OH⁻ attack on a Ti(OH)F2-OTi(OH)3 cluster representing TiO2 with Ti–O bond rupture in aqueous medium, explicit solvation by 3 extra waters, 1 molar etchant, hydrolytic mechanism / ωB97M-V/SMD//B3LYP-D4 (remark: this method missed its lab check; the change with temperature is unreliable; the metal has fewer neighbors than in many solids, so may react far more easily than its film; the metal may hold too few waters; ωB97M-V's barriers on metals are below measured ones; forms with a further bridge, which can be much lower, were left out) / Gibbs energy barrier at 80 °C (largest rise from the reactants or any minimum reached first): 38.2 kJ/mol / log10 of the Eyring rate per bond in s⁻¹ (80 °C, 1 mol/L of etchant): 7.2
the aqueous cleavage of the Ga-O bond of Ga(OH)2(H2O)-OZn(OH)(H2O)2 (a cluster model of an oxide of In, Ga, Zn or Sn, such as IGZO or ITO) by H3PO4, 3 further explicit waters, etchant at 1 mol/L, direct path with no adduct / ωB97M-V/SMD//B3LYP-D4 (remark: this method missed its lab check; the change with temperature is unreliable; another path, with a much lower barrier, may be taken instead; the metal has fewer neighbors than in many solids, so may react far more easily than its film; the metal may hold too few waters; ωB97M-V's barriers on metals are below measured ones; forms with a further bridge, which can be much lower, were left out) / Gibbs energy barrier at 80 °C (largest rise from the reactants or any minimum reached first): 39.9 kJ/mol / log10 of the Eyring rate per bond in s⁻¹ (80 °C, 1 mol/L of etchant): 7.0 / Gibbs energy barrier at 160 °C (largest rise from the reactants or any minimum reached first): 40.5 kJ/mol / log10 of the Eyring rate per bond in s⁻¹ (160 °C, 1 mol/L of etchant): 8.1
HCl attack on a Sc(OH)F(H2O)-NHSc(OH)2(H2O) cluster representing ScN with Sc–N bond rupture in aqueous medium, 3 additional explicit water molecules, 1 M preassociated etchant, incoming ligand binds to the metal first / ωB97M-V/SMD//B3LYP-D4 (remark: this method missed its lab check; the change with temperature is unreliable; the metal has fewer neighbors than in many solids, so may react far more easily than its film; the metal may hold too few waters; ωB97M-V's barriers on metals are below measured ones; forms with a further bridge, which can be much lower, were left out) / Gibbs energy barrier at 80 °C (largest rise from the reactants or any minimum reached first): 55.5 kJ/mol / log10 of the Eyring rate per bond in s⁻¹ (80 °C, 1 mol/L of preassociated etchant): 4.7
the aqueous cleavage of the Si-O bond of Si(OH)3-OSi(CH3)3 (a cluster model of a silylated oxide or low-k film) by HF2⁻, 3 further explicit waters, etchant at 1 mol/L, associative path / ωB97M-V/SMD//B3LYP-D4 (remark: this method missed its lab check; the change with temperature is unreliable) / Gibbs energy barrier at 80 °C (largest rise from the reactants or any minimum reached first): 93.3 kJ/mol / log10 of the Eyring rate per bond in s⁻¹ (80 °C, 1 mol/L of etchant): -0.9
aqueous cleavage of the Si-Si bond of SiH(OSiH3)2-SiH3 (a cluster model of silicon's native oxide) by HF2⁻ with NH4⁺, extra explicit H2O: 3, etchant: 1 mol/L, preassociated, mechanism: associative / ωB97M-V/SMD//B3LYP-D4 (remark: this method missed its lab check; the change with temperature is unreliable; B3LYP-D4 and ωB97M-V disagree, so the saddle may be misplaced) / Gibbs energy barrier at 80 °C (largest rise from the reactants or any minimum reached first): 83.4 kJ/mol / log10 of the Eyring rate per bond in s⁻¹ (80 °C, 1 mol/L of preassociated etchant): 0.5
aqueous etch step in which H3PO4 breaks the Si-O bond of the Ti-silicate cluster Si(OH)3-OTi(OH)3, 3 added explicit waters, c(etchant) = 1 mol/L, along the associative path / ωB97M-V/SMD//B3LYP-D4 (remark: this method missed its lab check; the change with temperature is unreliable; the metal has fewer neighbors than in many solids, so may react far more easily than its film; the metal may hold too few waters; forms with a further bridge, which can be much lower, were left out) / Gibbs energy barrier at 80 °C (largest rise from the reactants or any minimum reached first): 58.6 kJ/mol / log10 of the Eyring rate per bond in s⁻¹ (80 °C, 1 mol/L of etchant): 4.2 / Gibbs energy barrier at 160 °C (largest rise from the reactants or any minimum reached first): 69.2 kJ/mol / log10 of the Eyring rate per bond in s⁻¹ (160 °C, 1 mol/L of etchant): 4.6
Si-Si scission by HF2⁻(aq) (Si model cluster: SiH(SiH3)2-SiH3), 6 added explicit waters, c(etchant) = 1 mol/L, along the associative path / ωB97M-V/SMD//B3LYP-D4 (remark: this method missed its lab check; the change with temperature is unreliable; rough, as its top isn't a saddle) / Gibbs energy barrier at 80 °C (largest rise from the reactants or any minimum reached first): 132.1 kJ/mol / log10 of the Eyring rate per bond in s⁻¹ (80 °C, 1 mol/L of etchant): -6.7
oxidation of the Si–Ge bond in the SiGe cluster model SiH2(OH)-GeH3 by ClO⁻ in water, oxidation in a single elementary step, 1 molar etchant, 3 more waters included explicitly / ωB97M-V/SMD//B3LYP-D4 (remark: this method missed its lab check; the change with temperature is unreliable; only the oxidant's O transfer was searched, and its Cl transfer may be much faster; ωB97M-V's barriers for Ge and SiGe are far above those from measured etch rates) / Gibbs energy barrier at 80 °C (largest rise from the reactants or any minimum reached first): 44.5 kJ/mol / log10 of the Eyring rate per bond in s⁻¹ (80 °C, 1 mol/L of etchant): 6.3
aqueous etch step in which H3PO4 breaks the Si-N bond of Si(NH2)2-NH in silicon nitride modeled as the ring cluster Si(NH2)2NH(SiH2NH)3, 3 added explicit waters, c(etchant) = 1 mol/L, along the associative path / ωB97M-V/SMD//B3LYP-D4 (remark: this method missed its lab check; the change with temperature is unreliable; ωB97M-V's Si-N barriers are far below those from measured etch rates) / Gibbs energy barrier at 80 °C (largest rise from the reactants or any minimum reached first): 31.9 kJ/mol / log10 of the Eyring rate per bond in s⁻¹ (80 °C, 1 mol/L of etchant): 8.1 / Gibbs energy barrier at 160 °C (largest rise from the reactants or any minimum reached first): 48.8 kJ/mol / log10 of the Eyring rate per bond in s⁻¹ (160 °C, 1 mol/L of etchant): 7.1
aqueous cleavage of the Hf-O bond of Hf(OH)3-OZr(OH)3 (a cluster model of doped or mixed HfO2) by H3PO4, pathway with the entering group first bound to the metal, at 1 M etchant with 3 more explicit waters / ωB97M-V/SMD//B3LYP-D4 (remark: this method missed its lab check; the change with temperature is unreliable; the metal has fewer neighbors than in many solids, so may react far more easily than its film; the metal may hold too few waters; ωB97M-V's barriers on metals are below measured ones; forms with a further bridge, which can be much lower, were left out) / Gibbs energy barrier at 80 °C (largest rise from the reactants or any minimum reached first, even off the path): 59.6 kJ/mol / log10 of the Eyring rate per bond in s⁻¹ (80 °C, 1 mol/L of etchant): 4.1 / Gibbs energy barrier at 160 °C (largest rise from the reactants or any minimum reached first, even off the path): 60.6 kJ/mol / log10 of the Eyring rate per bond in s⁻¹ (160 °C, 1 mol/L of etchant): 5.7
breaking of the Si-O bond of Si(OH)F2-OH by HF and HCl together in aqueous medium, extra explicit H2O: 3, etchant: 1 mol/L, preassociated, mechanism: associative / ωB97M-V/SMD//B3LYP-D4 (remark: this method missed its lab check; the change with temperature is unreliable) / Gibbs energy barrier at 80 °C (largest rise from the reactants or any minimum reached first): 49.6 kJ/mol / log10 of the Eyring rate per bond in s⁻¹ (80 °C, 1 mol/L of preassociated etchant): 5.5
Sn-O scission by H3PO4(aq) in Sn(CH3)(OH)2-OSn(OH)2CH3 (Sn-oxo resist cluster model), pathway with the entering group first bound to the metal, at 1 M etchant with 3 more explicit waters / ωB97M-V/SMD//B3LYP-D4 (remark: this method missed its lab check; the change with temperature is unreliable; a deeper minimum may come first, from which it would be higher; rough, as its top isn't a saddle; the metal has fewer neighbors than in many solids, so may react far more easily than its film; the metal may hold too few waters; ωB97M-V's barriers on metals are below measured ones; forms with a further bridge, which can be much lower, were left out) / Gibbs energy barrier at 80 °C (largest rise from the reactants or any minimum reached first): 25.9 kJ/mol / log10 of the Eyring rate per bond in s⁻¹ (80 °C, 1 mol/L of etchant): 9.0 / Gibbs energy barrier at 160 °C (largest rise from the reactants or any minimum reached first): 25.7 kJ/mol / log10 of the Eyring rate per bond in s⁻¹ (160 °C, 1 mol/L of etchant): 9.9
the aqueous cleavage of the Ge-Si bond of Ge(OH)3-SiH3 (a cluster model of SiGe) by HF with H3O⁺, 3 further explicit waters, etchant at 1 mol/L, its parts already together, associative path / ωB97M-V/SMD//B3LYP-D4 (remark: this method missed its lab check; the change with temperature is unreliable; ωB97M-V's barriers for Ge and SiGe are far above those from measured etch rates) / Gibbs energy barrier at 80 °C (largest rise from the reactants or any minimum reached first, even off the path): 204.2 kJ/mol / log10 of the Eyring rate per bond in s⁻¹ (80 °C, 1 mol/L of preassociated etchant): -17.3
the aqueous oxidation of the Ge-Ge bond of GeH2(GeH3)-GeH3 (a cluster model of germanium) by H2O2, 4 further explicit waters, etchant at 1 mol/L, one-step oxidation / ωB97M-V/SMD//B3LYP-D4 (remark: this method missed its lab check; the change with temperature is unreliable; ωB97M-V's barriers for Ge and SiGe are far above those from measured etch rates) / Gibbs energy barrier at 80 °C (largest rise from the reactants or any minimum reached first): 176.3 kJ/mol / log10 of the Eyring rate per bond in s⁻¹ (80 °C, 1 mol/L of etchant): -13.2
the aqueous oxidation of the Si-Si bond of SiH2(SiH3)-SiH3 (a cluster model of silicon) by H2O2, 4 further explicit waters, etchant at 1 mol/L, multistep oxidation / ωB97M-V/SMD//B3LYP-D4 (remark: this method missed its lab check; the change with temperature is unreliable) / Gibbs energy barrier at 80 °C (largest rise from the reactants or any minimum reached first): 128.7 kJ/mol / log10 of the Eyring rate per bond in s⁻¹ (80 °C, 1 mol/L of etchant): -6.2
cleavage of Si-O in Si(OH)3-OB(OH)2 (cluster model for borosilicate glass) by HF alongside H3PO4, in water, extra explicit H2O: 3, etchant: 1 mol/L, preassociated, mechanism: associative / ωB97M-V/SMD//B3LYP-D4 (remark: this method missed its lab check; the change with temperature is unreliable) / Gibbs energy barrier at 80 °C (largest rise from the reactants or any minimum reached first): 75.6 kJ/mol / log10 of the Eyring rate per bond in s⁻¹ (80 °C, 1 mol/L of preassociated etchant): 1.7 / Gibbs energy barrier at 160 °C (largest rise from the reactants or any minimum reached first): 92.7 kJ/mol / log10 of the Eyring rate per bond in s⁻¹ (160 °C, 1 mol/L of preassociated etchant): 1.8